{"formula": "clean copper (111) surface", "case": "reaction [C6H6N]* + Si(NCO)4 → NCO* + [C6H6N]Si(NCO)3 at a full inhibitor layer of aniline (bound by aniline → C6H6N* + ½ H2; 5.4 per nm²), in-plane cell area 1.48 nm²", "xc": "r2SCAN+rVV10", "remark": "a surface atom is drawn up, over an unknown barrier; an unconfirmed saddle", "atoms-in-molecules (AIM) charge of the reacting Cu atom at the transition state [e]": 0.68, "atoms-in-molecules (AIM) charge of the reacting Si atom at the transition state [e]": 3.29}